crystal, space group, case, experiment, method, remark, result
Al2InN4Y, "P3m1, No. 156", "at a (0001) biaxial strain of +3%, indices referred to the ordered structure's axes", -, OFR2, -, computed widest gap near the Fermi level 1.347 eV; computed gap between filled and empty levels 1.347 eV
CsCu3S2, P-3m1, "As substituting for S, 1 in 12", -, HSE06, -, computed widest gap near the Fermi level 2.315 eV; computed gap between filled and empty levels 0.000 eV
Ga2STe, -, "Cd substitutional on Ga (Cd_{Ga}) (next to 1 Ga and 3 Te) in a sheet, 1 out of 18", -, r²SCAN, -, computed widest gap near the Fermi level 1.118 eV; computed gap between filled and empty levels 0.000 eV
VIn7Se8, P-6m2, close pair, -, r2SCAN+D3(BJ)-ATM, -, computed widest gap near the Fermi level 0.316 eV; computed gap between filled and empty levels 0.230 eV
FLaMoO4, "C2/m, No. 12", -, -, PBEsol0, -, computed widest gap near the Fermi level 6.013 eV; computed gap between filled and empty levels 6.013 eV
AuGaSe2, Cc, "neutral Ga vacancy, 32-atom cell", -, DSH, "doubtful: the moment doesn't fit the electron count, so bands are partly filled on this k-mesh", computed widest gap near the Fermi level 0.993 eV; computed gap between filled and empty levels 0.000 eV; net spin moment of the cell 0.750 μB; largest spin moment on one atom 0.253 μB
Sn2Si5Ge7, P1, "neutral Si-on-Sn antisite (site 1 of 2), 28-atom cell", -, GW (G₀W₀@r2SCAN), -, computed widest gap near the Fermi level 0.938 eV; computed gap between filled and empty levels 0.938 eV
Pb7Bi4Se13, P-1, -, "Pb7Bi4Se13 (monoclinic, C2/m): band gap = 0.29 eV", DD-r2SCANH, -, computed widest gap near the Fermi level 1.058 eV; computed gap between filled and empty levels 1.058 eV
Ca2N2Ni, "I4/mmm, No. 139", "In substitutional on Ni (In_{Ni}), 1 out of 6", -, GAM, doubtful, computed widest gap near the Fermi level 0.257 eV
beta-SeO2, Pmc21, -, -, HISS, -, computed widest gap near the Fermi level 5.959 eV; computed gap between filled and empty levels 5.959 eV
Hf2S3Te, -, two-dimensional crystal, -, HISS, -, computed widest gap near the Fermi level 0.869 eV; computed gap between filled and empty levels 0.869 eV
Cl6InSb, "P312, No. 149", "neutral Cl-site vacancy (V_{Cl}), 24-site supercell", -, RS-DDH, doubtful, computed widest gap near the Fermi level 2.193 eV
Cd4S5Te3Zn4, "P3m1, No. 156", "neutral Te-site vacancy (V_{Te}) (next to 1 Cd and 3 Zn), 48-site supercell", -, HSE06, -, computed widest gap near the Fermi level 0.775 eV; computed gap between filled and empty levels 0.775 eV
CdCs4F12Ni3, "R-3m, No. 166", -, -, B1WC, -, computed widest gap near the Fermi level 4.600 eV; computed gap between filled and empty levels 4.600 eV; largest spin moment on one atom 1.745 μB
ZnP2O4H4, Pmma, "S substituting for O (2-fold site), 1 in 16", -, r2SCAN+rVV10, doubtful: the cell isn't fully relaxed, computed widest gap near the Fermi level 3.909 eV; computed gap between filled and empty levels 3.909 eV
CN4Si2, "Aea2, No. 41", -, -, HSE06, -, computed widest gap near the Fermi level 5.783 eV; computed gap between filled and empty levels 5.783 eV